Computed values

PBEsol on rescaled r2SCAN geometries gives one additional F atom incorporated in an amorphous Ru₇₂B₂₈ matrix (in one cell, at the highest saddle of the easiest endless path, with nearby atoms B 1.89, Ru 2.11, Ru 2.22, Ru 2.27, Ru 2.28 Å away, without zero-point energy) (remark: not checked against measurements; a most stable site has a host atom moved to another place, and a lower one may have been missed; for H in metallic glasses such barriers are mostly above the measured ones; a learned potential made the glass) an activation energy of diffusion of 2.38 eV.
PW6B95-D3(BJ)//ωB97X-D3(BJ) gives the gas-phase abstraction reaction of IrCl(CO)₃ with SiCl₃ to give Ir(CO)₃ and SiCl₄ (remark: the same calculation in ωB97M-V missed its lab check on activation energies; strong spin-orbit coupling is left out) an activation enthalpy at 298 K (from separated reactants, doublet path) of -55.8 kJ/mol.
DFT-r2SCAN predicts that an yttrium–hydrogen defect pair (Y_Hf–Hᵢ) in monoclinic hafnium(IV) oxide (net spin 1 μB at charge -1 and 0 μB at charge -2, in a metastable form at charge -1) (remark: one charge is never the lowest (negative U); the pair isn't bound at some charges; the host also self-traps holes; such energies were too low in their lab check) has a vertical emission energy if radiative (hole capture at charge -2) of 0.62 eV and a vertical photoionization energy (hole release from charge -1) of 4.07 eV.
r2SCAN molecular dynamics predicts that one impact of a neutral 50 eV Ar atom on F-bearing amorphous Al₂O₃, rearranged (incident along the normal, aimed at a point 0.1 Å from the middle of the widest gap between the top atoms, on a line that passes 0.39 Å from Al 1.4 Å below the top and 1.55 Å from O 0.9 Å below the top, slab at 0 K, depths below the host's highest atom, negative above it) (remark: the slab is thin for this impact; one trajectory, not a mean; a learned potential made the glass) has a depth of the projectile (at 0.8 fs) of -2.49 Å, a depth of the projectile (at 5 fs) of -1.84 Å, a depth of the projectile (at 9.2 fs) of -1.19 Å, a depth of the projectile (at 13.4 fs) of -0.55 Å, a depth of the projectile (at 18.6 fs) of 0.14 Å and a depth of the projectile (at 19.6 fs) of 0.23 Å.
DFT-r2SCAN predicts that an O atom (bonded to 1 In and 3 Zn; 2.74 Å from the defect) at an O vacancy with one H 2.3 Å away (charge -1; as H on metal; the missing O was bonded to 1 In and 4 Zn; the metals nearest to the vacant site are Zn at 1.5 Å, Zn at 1.7 Å, Zn at 2.0 Å, Zn at 2.4 Å and In at 2.4 Å) in a-InZnO (In:Zn = 1:5) (remark: such values missed their lab check; a learned potential made the glass; it may ionize in a larger cell; metals trap two of the electrons, and in HSE06 such forms are almost never as stable as charge +1) has a quadrupole coupling C_Q of ¹⁷O of 1.75 MHz and a field-gradient asymmetry η of 0.45.
transition-state theory with Eckart tunneling on PW6B95-D3(BJ)//ωB97X-D3(BJ) (ωB97X-V for some structures) predicts that the gas-phase protolysis WH2(O)F2 + H2 → WH3(O)F + HF (remark: the same calculation in ωB97M-V missed its lab check on rates) has a log10 of the rate constant in cm³ molecule⁻¹ s⁻¹ (100 °C, high-pressure limit) of -28.0, a log10 of the rate constant in cm³ molecule⁻¹ s⁻¹ (200 °C, high-pressure limit) of -24.6, a log10 of the rate constant in cm³ molecule⁻¹ s⁻¹ (300 °C, high-pressure limit) of -22.5 and a log10 of the rate constant in cm³ molecule⁻¹ s⁻¹ (400 °C, high-pressure limit) of -20.9.
r2SCAN+rVV10 on rev-vdW-DF2 geometries predicts that an ordered monolayer of the phosphonic acid C8H19O3P (R-PO(OH)2 → RPO3* + H2, R = octyl) on bare Pt(111) (3.75 molecules per nm², 1 per cell) (remark: this kind of calculation missed its lab check; such changes were mostly too negative) has a change in work function on coating of -1.34 eV.
PBEsol on r2SCAN geometries gives In on Ti's site in TiSi2 (space group Cmcm) (rich limits set by the pure elements or spontaneous vacancies, ignoring other compounds) (remark: not checked against measurements) a solution energy (Ti-rich, In from bulk In) of 5.74 eV and a solution energy (Si-rich, In from bulk In) of 3.72 eV.
HSE06 ΔSCF on r2SCAN+rVV10 geometries predicts that a C atom (in C2H6N; bonded to 3 H and N; one of 2 alike) of the adsorbed product of the step Ti(NMe2)4 → Ti(NMe2)3* + NMe2* on bare Ge(100), with buckled dimers (p(2×2)) (coverage 0.78 per nm²) (remark: its lab check passed, but had no case like this; the product may have lower forms) has a core-level C 1s binding energy (from the vacuum level of the adsorbate-free surface, calibrated to one measured line) of 289.95 eV.
transition-state theory on r2SCAN+rVV10 predicts that the reaction Hf-O + NH3 → Hf-NH2 + H-O of one molecule with one Hf-O bond in Hf₂Si₂O₅N₂ in non-crystalline form (at one 2.24 Å bond picked for a low transition state, with the attacked Hf bonded to 6 O, and the leaving O to 1 Si and 2 Hf at angles of 98° and 142° to the bond) (remark: not checked against measurements; a learned potential made the glass; other bonds change too; may be several orders of magnitude too high; the search is unsure in glasses with a metal; includes the molecule's move from another atom, where it may react more easily; no tunnelling or back reaction) has a log10 of the rate constant in s⁻¹ (once the molecule is beside the bond, 25 °C) of 9.6.
r2SCAN on rescaled PBEsol geometries predicts that a free-standing 1.47 nm diameter [111] nanowire of CoAl (space group Pm-3m) (74 atoms per repeat, as Al37Co37, 300 K, current along the wire) (remark: not checked against measurements; functionals differ widely on its moments; the k-mesh may miscount a channel) has a ballistic conductance (Fermi level shifted by -0.2 eV) of 11.2 G₀, a ballistic conductance (Fermi level shifted by -0.1 eV) of 10.6 G₀, a ballistic conductance (Fermi level shifted by +0.1 eV) of 9.37 G₀ and a ballistic conductance (Fermi level shifted by +0.2 eV) of 8.02 G₀.
rev-vdW-DF2 predicts that CH₃CH(CH₃)OH* → CH₃CH(CH₃)O* + H* on Ru(0001) precovered with 5.9 CH₃/nm² (1.02 nm² cell) has a O-H distance in the transition state (breaking bond) of 1.41 Å, a magnitude of the transition state's imaginary frequency (rigid slab) of 1121 cm-1, a net Bader charge on the adsorbate in the transition state of -0.40 e and a zero-point correction to the forward barrier of -0.21 eV.